Computed values

formula	space group	case	method	specific surface energy [J/m^2]
cubic SrB$_{6}$	Pm$\bar{3}$m, no. 221	(311) surface plane, 6.3 Å thick film	DFT (PBEsol)	2.6